1. a (10-15) grain boundary in Ru with S in hole 2: r²SCAN segregation energy per defect -2.06 eV, boundary energy 0.903 J/m², excess volume 0.494 Å, specific resistance 0.8472 fΩ m²